{"compound": "hydroxylated (0001) slab of wurtzite ZnO (bridging OH: 5.6 nm⁻²)", "system": "reacted ClF3 (split into ClF2 (on O and Zn) and F (on Zn)), surface coverage 0.92 nm⁻²", "method": "r2SCAN on r2SCAN+rVV10 geometries", "remark": "the slab has an unscreened polarization field; other products may be lower", "ΔVL on adsorption with respect to the adsorbate-free substrate [eV]": 1.29}
{"compound": "bare Si(100), with buckled dimers (p(2×2))", "system": "band of the Hf-Cl stretch of Cl bonded to Hf (mixed with the motion of the slab's own bonds; the lower in wavenumber of 2 such; 2 modes per cell) at the reacting site after the step HfCl4 → HfCl3* + Cl*, 1.2 nm² cell", "method": "PBEsol", "remark": "not checked against measurements; the product may have lower forms; less sure, as it couples to atoms that were held; rough, from few k-points", "IR intensity per cell summed over both in-plane directions [km/mol]": 160}
{"compound": "isolated neutral Lu–Pb atom pair", "system": "lowest-energy state found, with respect to the isolated atoms", "method": "scalar-relativistic MP2", "remark": "not checked against measurements; lacks spin-orbit coupling, which matters here", "pair potential V(r) at r = 2 Å [eV]": 4.294, "pair potential V(r) at r = 2.2 Å [eV]": 0.849, "pair potential V(r) at r = 2.4 Å [eV]": -0.742, "pair potential V(r) at r = 2.6 Å [eV]": -1.738}
{"compound": "first intermediate in the aqueous cleavage of the Si-N bond of Si(OSi(OH)3)(OH)2-NHSiH3 (a cluster model of nitride with silica on it) by HO2⁻ (keeping its O-O bond)", "system": "3 further explicit waters, etchant at 1 mol/L, associative path; at this point: adduct", "method": "ωB97M-V/SMD//B3LYP-D4", "WBI of the Si–N bond to the leaving group": 0.74, "q_IAO(central Si) [e]": 1.82, "IAO atomic charge on the departing N atom [e]": -1.19}
{"compound": "amorphous SiO2 with 1.4 free OH groups per nm²", "system": "one impact of a neutral 50 eV Ar atom, polar angle 75° from the surface normal, flight line 1.09 Å from O 0.7 Å down from the top and 0.87 Å from Si 1.7 Å down from the top, slab temperature 0 K, depth = distance below the highest host atom, negative if above", "method": "r2SCAN molecular dynamics", "remark": "the total energy wasn't well conserved; one trajectory, not a mean; a learned potential made the glass", "projectile's kinetic energy 25.9 fs into the simulation [eV]": 50.00, "projectile's kinetic energy 30.1 fs into the simulation [eV]": 49.92, "projectile's kinetic energy 55.2 fs into the simulation [eV]": 50.00, "projectile's kinetic energy 80.3 fs into the simulation [eV]": 50.06, "projectile's kinetic energy 102.3 fs into the simulation [eV]": 23.71, "projectile's kinetic energy 139 fs into the simulation [eV]": 24.55}
{"compound": "fragmentation of adsorbed Ni(CO)3 into Ni(CO)2 and CO adspecies on Al-terminated Ni2Al3(10-11)", "method": "harmonic transition-state theory on optB88-vdW//rev-vdW-DF2", "remark": "the same calculation in rev-vdW-DF2 missed its lab check on barriers", "300 °C reverse rate constant per site at unit coverages, log10(k/s⁻¹)": 4.0}
{"compound": "amorphous oxide of Ga and Zn in the atomic ratio 1:2", "system": "Zn atom (bonded to 4 O and 1 H; to 4 O without the defect; 1.97 Å from the defect) at interstitial H (charge -1; as H on metal; nearest metals Zn at 1.6 Å, Zn at 2.0 Å, Zn at 2.4 Å, Ga at 2.5 Å and Ga at 2.9 Å)", "method": "r2SCAN", "remark": "not checked against measurements; a learned potential made the glass; usually not the lowest form at this charge; includes a lasting rearrangement of the glass; without the cell's charged background, about 0.2 eV higher per unit of positive charge; with the core hole its sign may differ", "Zn 1s XPS binding energy shift (initial-state approximation) referenced to the mean of all Zn sites in the defect-free film [eV]": 0.32, "defect-induced initial-state shift in the Zn 1s binding energy of the same atom [eV]": -0.33}
{"compound": "Nb3Al (triniobium aluminide)", "space_group": "Pm-3n", "system": "free-standing [111] nanowire (d = 0.63 nm), Al4Nb12 per period, 16 atoms in total", "method": "PBEsol on rescaled r2SCAN geometries", "remark": "partly reconstructed from the ideal cut; functionals differ widely on its moments; its moments gain little, and may vanish with more k-points", "electronic DOS per atom at the Fermi energy (smearing applied, Fermi energy in the bandgap) [states/(eV atom)]": 0.380}
{"compound": "monoclinic HfO2", "space_group": "P21/c", "system": "N on O's site next to interstitial Cu, charge 0, on the O site with 4 Hf at 2.14 to 2.25 Å, atom: Cu with 3 O at 1.90 to 2.40 Å, 1 N at 1.92 Å and 5 Hf at 2.56 to 2.83 Å, part of the defect", "method": "r2SCAN", "ground-state q_Bader(Cu) [e]": 0.57}
{"compound": "bare W(110)", "system": "ordered monolayer of the carboxylic acid C12H24O2 (R-COOH → RCOO* + ½ H2, R = undecyl), 4.72 molecules per nm², 1 per cell", "method": "r2SCAN+rVV10 on rev-vdW-DF2 geometries", "remark": "not checked against measurements; a carboxylate has bent over, and binds through its carbon too", "monolayer formation energy per molecule from the uncoated substrate and the vapor (negative values favorable) [eV]": -3.21}
{"compound": "saddle point for the gas-phase YCl3 + SiH2Cl2 → YHCl2 + SiHCl3 ligand-exchange reaction", "system": "singlet PES, step 1/2", "method": "ωB97X-D3(BJ)", "imaginary frequency magnitude [cm⁻¹]": 111, "d(Y–Cl) of the additional bond between the reactants [Å]": 2.71, "Mayer bond order of the extra yttrium–chlorine bond connecting the two reactant fragments": 0.41, "d(Y–Si) of the additional bond between the reactants [Å]": 3.01, "Mayer bond order of the extra yttrium–silicon bond connecting the two reactant fragments": 0.15, "Hirshfeld charge of the first reactant fragment [e]": -0.03}
{"compound": "Sc,H-codoped polar orthorhombic Hf0.5Zr0.5O2 (Pca2₁) with Sc on 3.12% of cation sites and H on 1.56% of anion sites", "system": "zero external stress, random alloy modelled by one Zr16Hf15ScO63H SQS", "method": "r2SCAN", "remark": "not checked against measurements", "direction-averaged optical permittivity": 4.88}
{"compound": "GaF3(01-12) at its fivefold site", "system": "reaction Ga* + 3 F* + pyridine(g) → Ga vacancy + GaF3(py)(g) (py = pyridine) at a top Ga atom (originally bonded to 5 F), 2.01 nm^2 surface supercell", "method": "r2SCAN+rVV10", "remark": "not checked against measurements", "net reaction energy per atom removed [eV]": 2.89}
{"compound": "reaction of the HF2⁻ anion with Al(OH)F(H2O)–NHAl(OH)2(H2O) (model compound for AlN) that cleaves the Al–N linkage in water", "system": "with 3 extra explicit water molecules and 1 M etchant, route where the new group first attaches to the metal", "method": "ωB97M-V/SMD//B3LYP-D4", "remark": "this method missed its lab check; includes the metal's uptake of water; the metal may hold too few waters; forms with a further bridge, which can be much lower, were left out", "electronic energy of the reactant complex relative to the isolated reactants [kJ/mol]": -112.7, "Eel(TS1) − Eel(separated reactants) for Al–F bond formation with H transfer [kJ/mol]": -64.7, "ΔE_elec of Int1 (incoming non-aqua ligand coordinated to the metal, bond not yet cleaved) relative to infinitely separated reactants [kJ/mol]": -140.2, "second-transition-state electronic energy ΔE measured from the isolated reactants (Al–F bond making) [kJ/mol]": -102.5, "relative electronic energy of intermediate 2 with the bond uncleaved and a new ligand other than water at the metal center (separated reactants = 0) [kJ/mol]": -166.7, "electronic energy of the exit-channel complex relative to the separated-reactant asymptote [kJ/mol]": -189.8}
{"compound": "amorphous In-Ga oxide (In:Ga = 2:1)", "system": "Ga atom (bonded to 5 O; 3.08 Å from the defect) at an O vacancy (charge +2; the missing O was bonded to 3 Ga; nearest metals Ga at 2.2 Å, Ga at 2.5 Å, Ga at 2.6 Å, Ga at 2.8 Å and Ga at 3.1 Å)", "method": "LAK on r2SCAN geometries", "remark": "such values missed their lab check; a learned potential made the glass; the structure isn't a minimum in HSE06; the sign means little, as η is near 1", "gallium-71 quadrupolar coupling C_Q [MHz]": -22.4}
{"compound": "product adduct in the gas-phase ligand-exchange reaction of Ti(CH3)Cl3 with Al(C2H5)3 to give Ti(C2H5)(CH3)Cl2 and Al(C2H5)2Cl", "system": "in the singlet electronic state", "method": "r2SCAN-D4//ωB97X-D3(BJ)", "remark": "not checked against measurements", "enthalpy minus the summed enthalpies of the isolated reactants, all at 298 K [kJ/mol]": -83.0}
{"compound": "Dy2O3", "space_group": "Ia-3", "system": "Bi on Dy's site, on the 8a site with 6 O neighbours at a mean 2.28 Å, with the pure elements as reservoirs", "method": "r2SCAN with HSE06 band edges", "remark": "the guest's 4f shell is frozen; not checked against measurements", "formation energy with the Fermi level at midgap [eV]": 6.52, "thermodynamically stable charge state at EF = E_VBM + Eg/2 [e]": 0.00}
{"compound": "monoclinic zirconia", "system": "Hg_Zr defect, charge -1, spin 1/2, about C1 symmetry, nucleus: O with 3 Zr at 2.05 to 2.16 Å, 2.68 Å from the atom with the most spin", "method": "PBEsol on HSE06 geometries", "remark": "this charge is never the stable one", "a_iso(¹⁷O) [MHz]": -2.35, "¹⁷O anisotropic hfi parameter (A∥ − a)/2 [MHz]": -4.76, "quadrupolar coupling constant χ of oxygen-17 [MHz]": -0.35, "spin density integrated over the atom's Voronoi cell [electrons]": 0.030}
{"compound": "the reaction SiH2SiH2* → 2 SiH2* on Ni-terminated δ-Ni2Si(100) (axes b < a < c) precovered with 13.4 Si per nm²", "system": "1.05 nm² cell", "method": "optB88-vdW//rev-vdW-DF2", "remark": "not checked against measurements; the surface itself rearranges", "ΔrE for separately adsorbed species [eV]": -0.04}
{"compound": "gas-phase ligand exchange Ru(acac)2(CO)2 + Al(CH3)2Cl → Ru(acac)Cl(CO)2 + Al(acac)(CH3)2", "system": "acac: acetylacetonate", "method": "PBE0-D3(BJ)//ωB97X-D3(BJ) (ωB97X-V for some structures)", "remark": "not checked against measurements", "enthalpy change at 298 K from the separated reactants to the singlet activated complex of step 1 of 2 [kJ/mol]": -43.2}
{"compound": "amorphous WO3", "system": "one N2 molecule", "method": "r2SCAN+rVV10", "remark": "not checked against measurements; a learned potential made the glass; its cells are open ones, with large voids; in some cells the gas only turns or shifts at the saddle, or a lower path may be missing, or the top is approximate, as no saddle converged, or what the saddle joins is unconfirmed, or the barrier is only a lower bound for its path", "energy barrier for permeation from the gas phase to the highest saddle point on the most favourable path through the glass, median across 3 simulation cells [eV]": -0.15, "ZPVE-corrected permeation energy barrier (top of the easiest percolation path through the glass, free gas taken as zero, median over 3 cells) [eV]": -0.14}
{"compound": "vitreous Zn2SiO4", "system": "reaction Zn-O + CH3OH → Zn-OCH3 + H-O of one molecule with one Zn-O bond, at one 2.05 Å bond picked for a low transition state and for a low product, with the attacked Zn bonded to 4 O, and the leaving O to 1 Si and 2 Zn at angles of 121° and 122° to the bond, with the molecule beside it, before it reacts", "method": "r2SCAN+rVV10", "remark": "a learned potential made the glass; other bonds change too", "Bader charge on the attacked Zn atom [e]": 1.37, "Bader charge q(O) of the leaving atom [e]": -1.48, "partial charge (Bader) on the molecule's O [e]": -1.20, "partial charge (Bader) on the transferred H [e]": 0.65}
{"compound": "MgZn3Se4", "space_group": "P-43m", "system": "interstitial Ni, an ordered alloy", "method": "HSE06", "remark": "a lower state may be missing; this method missed its lab check on levels", "full width at half maximum of the emission band at 300 K for hole capture at charge 0 [eV]": 0.38}
{"compound": "amorphous In-Ga-Zn-O (In:Ga:Zn = 2:3:1)", "system": "O atom (neighbours Zn at 1.87 Å (which has 3 O), In at 2.15 Å (5 O), In at 2.20 Å (6 O); 2.97 Å from the defect) at an O vacancy with one H 3.0 Å away (charge 0; as H on metal; the missing O was bonded to 2 Ga and 1 Zn; the metals nearest to the vacant site are Zn at 2.1 Å, In at 2.1 Å, In at 2.5 Å, Ga at 3.2 Å and Ga at 3.6 Å)", "method": "LAK on r2SCAN geometries", "remark": "a learned potential made the glass; this form is never the stable one in HSE06", "s-projected atomic spin population (PAW sphere) [electrons]": 0.011, "p-projected spin density integrated over the atomic PAW sphere [electrons]": 0.099}